Simulation summary

We ran DFT (r2SCAN) on CeHf7O16 (P1) and found that its maximum squared thickness-shear coupling factor is 2.1 %, its largest effective transverse piezoelectric coefficient of a clamped film is 1.58 C/m2 and its largest piezoelectric energy harvesting (PEH) figure of merit is 11.1 GPa.
When GeO<sub>6</sub>SiSn (P312) is calculated with DFT (r2SCAN), the maximum squared thickness-shear coupling factor is 0.1 %, the largest effective transverse piezoelectric coefficient of a clamped film is 0.22 C/m2 and the largest piezoelectric energy harvesting (PEH) figure of merit is 0.49 GPa.
We ran DFT (r2SCAN) on AgAl<sub>4</sub>GaS<sub>8</sub> (P-42m) and found that its maximum squared thickness-shear coupling factor is 1.1 %, its largest effective transverse piezoelectric coefficient of a clamped film is 0.17 C/m2 and its largest piezoelectric energy harvesting (PEH) figure of merit is 0.5 GPa.
We ran DFT (r2SCAN) on Cu6Zn3As4S12 (R3) and found that its maximum squared thickness-shear coupling factor is 0.1 %, its largest effective transverse piezoelectric coefficient of a clamped film is 0.12 C/m2 and its largest piezoelectric energy harvesting (PEH) figure of merit is 0.14 GPa.
We ran r²SCAN+rVV10 and r²SCAN on CaHAsO4·2H2O (Cc) and found that its maximum squared thickness-shear coupling factor is 3.4 %, its largest effective transverse piezoelectric coefficient of a clamped film is 0.26 C/m2 and its largest piezoelectric energy harvesting (PEH) figure of merit is 1.1 GPa.
We ran r²SCAN and HSE06 on SrRuIrO6 (P312) and found that its maximum squared thickness-shear coupling factor is 1.1 %, its largest effective transverse piezoelectric coefficient of a clamped film is 0.48 C/m2 and its largest piezoelectric energy harvesting (PEH) figure of merit is 1.4 GPa.
We ran DFT (r2SCAN) on rhombohedral lanthanum tungsten nitride and found that its maximum squared thickness-shear coupling factor is 58.2 %, its largest effective transverse piezoelectric coefficient of a clamped film is 13 C/m2 and its largest piezoelectric energy harvesting (PEH) figure of merit is 96.3 GPa.
When MoNb<sub>12</sub>O<sub>33</sub> (P1) is calculated with DFT (r2SCAN), the maximum squared thickness-shear coupling factor is 0.0 %, the largest effective transverse piezoelectric coefficient of a clamped film is 0.17 C/m2 and the largest piezoelectric energy harvesting (PEH) figure of merit is 0.07 GPa.
We ran r²SCAN+rVV10 and r²SCAN on ordered Mg<sub>0.2</sub>Cd<sub>0.8</sub>Se (I-4) and found that its maximum squared thickness-shear coupling factor is 2.8 %, its largest effective transverse piezoelectric coefficient of a clamped film is 0.25 C/m2 and its largest piezoelectric energy harvesting (PEH) figure of merit is 0.8 GPa.
When Mg2HgZnS4 (I-42m) is calculated with DFT (r2SCAN), the maximum squared thickness-shear coupling factor is 3.7 %, the largest effective transverse piezoelectric coefficient of a clamped film is 0.34 C/m2 and the largest piezoelectric energy harvesting (PEH) figure of merit is 1.4 GPa.
We ran r²SCAN+U and HSE06 on ZnFeO(PO4) (Cc) and found that its maximum squared thickness-shear coupling factor is 9.7 %, its largest effective transverse piezoelectric coefficient of a clamped film is 1.24 C/m2 and its largest piezoelectric energy harvesting (PEH) figure of merit is 10.9 GPa.
When Bi6TiO8(PO4)2 (C2) is calculated with DFT (r2SCAN), the maximum squared thickness-shear coupling factor is 8.4 %, the largest effective transverse piezoelectric coefficient of a clamped film is 1.14 C/m2 and the largest piezoelectric energy harvesting (PEH) figure of merit is 3.8 GPa.
When Th3As4 (I-43d) is calculated with r²SCAN+rVV10 and r²SCAN, the maximum squared thickness-shear coupling factor is 1.0 %, the largest effective transverse piezoelectric coefficient of a clamped film is 0.47 C/m2 and the largest piezoelectric energy harvesting (PEH) figure of merit is 0.76 GPa.
When BBaCuNdO5 (#100) is calculated with r²SCAN and HSE06, the maximum squared thickness-shear coupling factor is 3.4 %, the largest effective transverse piezoelectric coefficient of a clamped film is 0.36 C/m2 and the largest piezoelectric energy harvesting (PEH) figure of merit is 0.8 GPa.
We ran r²SCAN+rVV10 and r²SCAN on CuAu-ordered copper aluminium diselenide and found that its maximum squared thickness-shear coupling factor is 0.1 %, its largest effective transverse piezoelectric coefficient of a clamped film is 0.03 C/m2 and its largest piezoelectric energy harvesting (PEH) figure of merit is 0.02 GPa.
We ran r²SCAN+U and HSE06 on MnO<sub>5</sub>Sr<sub>2</sub>Ti (Ima2) and found that its maximum squared thickness-shear coupling factor is 9.1 %, its largest effective transverse piezoelectric coefficient of a clamped film is 2.30 C/m2 and its largest piezoelectric energy harvesting (PEH) figure of merit is 11.3 GPa.
When CuLa<sub>2</sub>S<sub>5</sub>Sb (Ima2) is calculated with DFT (r2SCAN), the maximum squared thickness-shear coupling factor is 6.2 %, the largest effective transverse piezoelectric coefficient of a clamped film is 0.74 C/m2 and the largest piezoelectric energy harvesting (PEH) figure of merit is 2.0 GPa.
We ran DFT (r2SCAN) on Ca3ZnO4 (Pmn21) and found that its maximum squared thickness-shear coupling factor is 9.7 %, its largest effective transverse piezoelectric coefficient of a clamped film is 0.81 C/m2 and its largest piezoelectric energy harvesting (PEH) figure of merit is 5.9 GPa.
When Cr4SiSe8 (F-43m) is calculated with r²SCAN and PBEsol+U, the maximum squared thickness-shear coupling factor is 0.3 %, the largest effective transverse piezoelectric coefficient of a clamped film is 0.13 C/m2 and the largest piezoelectric energy harvesting (PEH) figure of merit is 0.12 GPa.
When O<sub>6</sub>RhSrTe (P312) is calculated with r²SCAN and HSE06, the maximum squared thickness-shear coupling factor is 0.7 %, the largest effective transverse piezoelectric coefficient of a clamped film is 0.28 C/m2 and the largest piezoelectric energy harvesting (PEH) figure of merit is 0.78 GPa.
We ran DFT (r2SCAN) on Cd<sub>2</sub>MgO<sub>3</sub> (Cmc2<sub>1</sub>) and found that its maximum squared thickness-shear coupling factor is 36.9 %, its largest effective transverse piezoelectric coefficient of a clamped film is 2.01 C/m2 and its largest piezoelectric energy harvesting (PEH) figure of merit is 36.1 GPa.
We ran DFT (r2SCAN) on F<sub>6</sub>OSn<sub>4</sub> (P2<sub>1</sub>2<sub>1</sub>2<sub>1</sub>) and found that its maximum squared thickness-shear coupling factor is 2.2 %, its largest effective transverse piezoelectric coefficient of a clamped film is 0.24 C/m2 and its largest piezoelectric energy harvesting (PEH) figure of merit is 0.41 GPa.
We ran r²SCAN+rVV10 and r²SCAN on Ca<sub>3</sub>GeSe<sub>4</sub> (Pmm2) and found that its maximum squared thickness-shear coupling factor is 9.5 %, its largest effective transverse piezoelectric coefficient of a clamped film is 1.19 C/m2 and its largest piezoelectric energy harvesting (PEH) figure of merit is 4.5 GPa.
We ran DFT (r2SCAN) on Ag<sub>2</sub>S<sub>4</sub>SiSr (I222) and found that its maximum squared thickness-shear coupling factor is 0.9 %, its largest effective transverse piezoelectric coefficient of a clamped film is 0.16 C/m2 and its largest piezoelectric energy harvesting (PEH) figure of merit is 0.23 GPa.